Calculations on Ta4MnSi2P [I4/mcm] with DFT (r2SCAN) yield a magnetic moment of 0.00 μB/atom.

With DFT (r2SCAN), we obtain for HfTiZn3Ga2Ge [Pmmm] a magnetic moment of 0.00 μB/atom.

With r2SCAN+U+rVV10, we obtain for Co2TcO4(OH)3 [P-3] (remark: the magnetic order is undecided) a magnetic moment of 0.23 μB/atom.

Calculations on Hf6Ti2N9 [Immm] with DFT (r2SCAN) yield a magnetic moment of 0.00 μB/atom.

Calculations on Ti4O3N [Pm-3m] with DFT (r2SCAN) yield a magnetic moment of 0.03 μB/atom.

With r2SCAN+rVV10, we obtain for Nb17Se3S4 [P4mm] a magnetic moment of 0.00 μB/atom.

Calculations on Sb3NF6 [Pbcm] with r2SCAN+rVV10 yield a magnetic moment of 0.00 μB/atom.

Calculations on Ba2BeSiO2N2 [C2] with r2SCAN+rVV10 yield a magnetic moment of 0.00 μB/atom.

With DFT (r2SCAN), we obtain for NaHf2Be3 [R-3m] a magnetic moment of 0.00 μB/atom.

With DFT (r2SCAN), we obtain for Hf2Nb3C2 [I4/mmm] a magnetic moment of 0.00 μB/atom.

With r2SCAN+rVV10, we obtain for Bi3ScS6 [R-3] a magnetic moment of 0.00 μB/atom.

With DFT (r2SCAN), we obtain for Co3AlSi3 [Ia-3d] (remark: the magnetic order is undecided) a magnetic moment of 0.03 μB/atom.

With DFT (r2SCAN), we obtain for Sn3SiO5 [Cc] a magnetic moment of 0.00 μB/atom.

Calculations on YGaN2 [Pna21] with HSEsol yield a magnetic moment of 0.00 μB/atom.

Calculations on Ba2Sb2O5 [Pnma] with DFT (r2SCAN) yield a magnetic moment of 0.00 μB/atom.

Calculations on YMg2 [Fd-3m] with DFT (r2SCAN) yield a magnetic moment of 0.00 μB/atom.

With DFT (r2SCAN), we obtain for MgPH [C2] a magnetic moment of 0.00 μB/atom.

With DFT (r2SCAN), we obtain for YNi3Cu2 [P6/mmm] a magnetic moment of 0.00 μB/atom.

With DFT (r2SCAN), we obtain for MoAlSiH [Pnma] a magnetic moment of 0.00 μB/atom.

With DFT-PBEsol, we obtain for YHf2N3 [P63mc] a magnetic moment of 0.00 μB/atom.

Calculations on Ta3PbC2S2 [P63/mmc] with DFT (r2SCAN) yield a magnetic moment of 0.00 μB/atom.

With r2SCAN+rVV10, we obtain for CHP [R3m] a magnetic moment of 0.00 μB/atom.

With r2SCAN+U, we obtain for Y7Cu16WO32 [P1] (remark: the magnetic order is undecided) a magnetic moment of 0.12 μB/atom.

With DFT (r2SCAN), we obtain for ZnInGaSnN4 [I-4] a magnetic moment of 0.00 μB/atom.